As4 Ni3 Pd1 Ti1 Zr2 (Pm) was studied in r2SCAN, where its field gradient Vzz (Ti) equals -1.12 ×10²¹ V/m², its field gradient's asymmetry (Ti) equals 0.91, its quadrupole coupling size (Ti) equals 6.70 MHz and its highest NQR line (Ti) equals 1.31 MHz.
C5H11CuNO7S (P2_1) was studied in r²SCAN+rVV10, where its hole mass (at 2° from a) equals 3.4 m_e, its hole mass (along b) equals 5.2 m_e and its hole mass (at 2° from the normal to the ab plane) equals 28 m_e.
Within r2SCAN, Cu6 Mg1 Sr2 Zn1 (C2/m) is found to have a resistivity times mean free path along worst axis of 22.1 ×10⁻¹⁶ Ω m².
Within r2SCAN, Au1 Ga3 Ge2 Y3 (P-62m) is found to have a reflectance (450 nm) of 60 %, a reflectance (550 nm) of 52 %, a reflectance (633 nm) of 52 % and a reflectance (650 nm) of 52 %.
Within r2SCAN, Cd1 Ge2 Na4 Se6 (C2) is found to have a band centre from the valence band top (filled shells, Se 4p) of -1.60 eV.
Ni1 O5 Pd1 Sr2 (Cmc2_1) was studied in r²SCAN+U, where its formation energy equals -1.84 eV per atom.
FrRbNaSb (P-3m1) was studied in r²SCAN+rVV10, where its volume equals 43.8 Å³ per atom.
The 121Sb Mössbauer spectrum of Ca1 Sb2 Sn2 (R-3m) was studied in r²SCAN+rVV10, where its isomer shift against InSb (Sb) equals 0.43 mm/s, its quadrupole coupling (Sb) equals 2.88 mm/s, its field gradient Vzz (Sb) equals -6.58 ×10²¹ V/m² and its field gradient's asymmetry (Sb) equals 0.00.